Computed values

Compound  Space group  System  Theory  Remark  Work function [eV]
rhombohedral HfSnGe2  No. 160  (11-20) surface plane, film thickness 13.0 Å  PBEsol  doubtful: the cells may differ in a second way, such as a distortion that only some of them made, so their differences needn't come from the stated change  4.6
monoclinic WGeSi  No. 12  (001) surface plane, film thickness 18.3 Å  PBE  -  4.8